DFT results

[DFT (PBEsol)] Ta10ZrV [C2/m]: mean distance from V to its 8 nearest neighbours = 2.822 Å, mean distance from Zr to its 8 nearest neighbours = 2.851 Å